SnGaMg<sub>6</sub> (space group Amm2); r2SCAN meta-GGA; electrons per atom (filled shells, Ga 4s): 1.7; band centre from the Fermi level (filled shells, Ga 4s): -5.75 eV; electrons per atom (filled shells, Ga 4p): 3.1; band centre from the Fermi level (filled shells, Ga 4p): -2.78 eV; electrons per atom (filled shells, Sn 5s): 1.8; band centre from the Fermi level (filled shells, Sn 5s): -7.41 eV
CeLi<sub>2</sub>RbBr<sub>6</sub> (space group R-3); r2SCAN+U; electrons per atom (filled shells, Rb 4p): 6.0; band centre from the valence band top (filled shells, Rb 4p): -10.53 eV; electrons per atom (filled shells, Ce 5d): 1.6; electrons per atom (filled shells, Ce 4f): 1.2; band centre from the valence band top (filled shells, Ce 4f): -0.17 eV; electrons per atom (filled shells, Br 4p): 5.5
La<sub>2</sub>GeSi (space group C2/m); r2SCAN meta-GGA; electrons per atom (filled shells, Ge 4p): 2.8; band centre from the Fermi level (filled shells, Ge 4p): -2.34 eV; electrons per atom (filled shells, Si 3p): 2.8; band centre from the Fermi level (filled shells, Si 3p): -2.48 eV
PtTa<sub>2</sub>Te<sub>6</sub> (space group C2/m); r2SCAN+rVV10; electrons per atom (filled shells, Te 5p): 4.2; band centre from the Fermi level (filled shells, Te 5p): -2.96 eV
Cs2Sc2PaTe6 (space group C2/m); r2SCAN+rVV10; electrons per atom (filled shells, Cs 5p): 6.0; band centre from the valence band top (filled shells, Cs 5p): -9.59 eV; electrons per atom (filled shells, Sc 3d): 1.6; electrons per atom (filled shells, Pa 6d): 2.5; electrons per atom (filled shells, Pa 5f): 1.8; band centre from the valence band top (filled shells, Pa 5f): -0.73 eV
SnAu<sub>14</sub>Pd (space group Amm2); r2SCAN meta-GGA; electrons per atom (filled shells, Pd 4d): 9.5; band centre from the Fermi level (filled shells, Pd 4d): -2.56 eV; electrons per atom (filled shells, Au 5d): 9.8; band centre from the Fermi level (filled shells, Au 5d): -4.36 eV; electrons per atom (filled shells, Sn 5s): 1.6; band centre from the Fermi level (filled shells, Sn 5s): -7.71 eV
Al<sub>3</sub>FeLa<sub>3</sub>Si<sub>2</sub> (space group P-62m); r2SCAN meta-GGA; electrons per atom (filled shells, Al 3p): 2.1; band centre from the Fermi level (filled shells, Al 3p): -2.84 eV; electrons per atom (filled shells, Si 3p): 2.9; band centre from the Fermi level (filled shells, Si 3p): -2.14 eV
KCs<sub>2</sub>AsCl<sub>6</sub> (space group Fm-3m); r2SCAN+rVV10; electrons per atom (filled shells, Cs 5p): 6.0; band centre from the valence band top (filled shells, Cs 5p): -6.88 eV; electrons per atom (filled shells, K 3p): 6.0; band centre from the valence band top (filled shells, K 3p): -11.92 eV; electrons per atom (filled shells, As 4s): 2.0; band centre from the valence band top (filled shells, As 4s): -8.85 eV
C3H5LiO4 (space group P21/c); r2SCAN+rVV10; electrons per atom (filled shells, H 1s): 0.6; band centre from the valence band top (filled shells, H 1s): -5.29 eV; electrons per atom (filled shells, C 2p): 2.3; band centre from the valence band top (filled shells, C 2p): -5.26 eV; electrons per atom (filled shells, O 2p): 4.8; band centre from the valence band top (filled shells, O 2p): -3.20 eV
Ca3Mg2Au2P4 (space group P-3m1); r2SCAN meta-GGA; electrons per atom (filled shells, Au 5d): 9.6; band centre from the Fermi level (filled shells, Au 5d): -5.92 eV; electrons per atom (filled shells, P 3p): 4.8; band centre from the Fermi level (filled shells, P 3p): -3.57 eV
Sr3LaPd8 (space group R3m); r2SCAN meta-GGA; electrons per atom (filled shells, La 5d): 2.2; band centre from the Fermi level (filled shells, La 5d): -2.81 eV; electrons per atom (filled shells, La 4f): 0.2; band centre from the Fermi level (filled shells, La 4f): -2.39 eV; electrons per atom (filled shells, Pd 4d): 9.5; band centre from the Fermi level (filled shells, Pd 4d): -2.84 eV
C<sub>10</sub>H<sub>16</sub>N<sub>8</sub>O<sub>3</sub> (space group I4<sub>1</sub>); r2SCAN+rVV10; electrons per atom (filled shells, C 2p): 2.5; band centre from the valence band top (filled shells, C 2p): -5.95 eV; electrons per atom (filled shells, H 1s): 0.6; band centre from the valence band top (filled shells, H 1s): -7.08 eV; electrons per atom (filled shells, O 2p): 4.8; band centre from the valence band top (filled shells, O 2p): -4.15 eV